## wurtzite GaN (space group P6₃mc, no. 186), manganese-nitrogen pair (Mn_{Ga}–Nᵢ), charge +1, spin 2, about Cs symmetry, nucleus: Ga with 4 N at 1.94 to 1.96 Å, 3.17 Å from the atom with the most spin, mean of 2 alike
r²SCAN on HSE06 geometries results
remark: a state with opposed spins is lower; not HSE06's ground state; the isotropic part lacks core polarization; in a test radical the isotropic part was over 25% off the all-electron value
gallium-69 contact hyperfine constant: 16.2 MHz
axial hyperfine coupling constant b of ⁶⁹Ga (with A∥ = a + 2b): 1.22 MHz